First-principles data

- CsIF6 (space group R-3m, rhombohedral): DFT-r2SCAN frequency of the lowest Γ-point optical mode (negative values denote imaginary frequencies) -85.38 cm⁻¹, ε∞ (isotropic average) 2.266, polarization-averaged long-wavelength refractive index 1.505, birefringence (ne − no) 0.024
- ScGaN2 (space group R3m): DFT-HSE06 calculated direct gap Eg,dir 3.297 eV
- Ni2B (space group P63/mmc, hexagonal): DFT-r2SCAN formation energy -0.07 eV atom⁻¹; vs experiment: Ni2B (tetragonal, I4/mcm): formation enthalpy -63.8 kJ/mol (298 K)
- TiCo3Zn2 (space group P4/mmm): DFT-PBEsol frequency of the lowest Γ-point optical mode (negative values denote imaginary frequencies) 135.8 cm⁻¹